Computed values

bare Pt(111), tricarbonyl(trimethylenemethane)ruthenium adsorbed on a full inhibitor layer of bis(dimethylamino)dimethylsilane (bound by SiMe2(NMe2)2 → SiC6H17N2* + ½ H2; 1.2 per nm²), 1.67 nm² cell
functional: r²SCAN+rVV10
shortest distance from the molecule's C to the surface's Pt: 1.95 Å
height of the precursor's Ru above the undisturbed layer's top heavy atom: -2.3 Å
net Bader charge of the adsorbed molecule: -0.46 e